First-principles data

Crystal  Symmetry  Case  Method  Remark  Result
C  Fd-3m  Al on C's site next to Be on C's site, charge -1  r2SCAN  such values missed their lab check; one k-point can split like atoms by about 0.3 eV  initial-state C 1s BE shift vs. the perfect crystal (avg. of 3 atoms, 1.7 Å from defect center) -1.99 eV; initial-state C 1s BE shift vs. the perfect crystal (avg. of 3 atoms, 2.5 Å from defect center) -3.20 eV; initial-state C 1s BE shift vs. the perfect crystal (avg. of 3 atoms, 2.7 Å from defect center) 0.01 eV; initial-state C 1s BE shift vs. the perfect crystal (avg. of 4 atoms, 2.9 Å from defect center) -1.03 eV; initial-state C 1s BE shift vs. the perfect crystal (avg. of 3 atoms, 3.1 Å from defect center) -0.08 eV
aqueous HF/H3PO4 etching of the Si–O bond of Si(OH)3-OB(OH)2 (borosilicate glass cluster model)  -  explicit solvation by 3 extra waters, 1 molar etchant in preassociated form, associative channel  LC-ωPBE-D3(BJ)/SMD//B3LYP-D4  this method missed its lab check  G(product complex) − G(separated reactants) at 25 °C -1.0 kJ/mol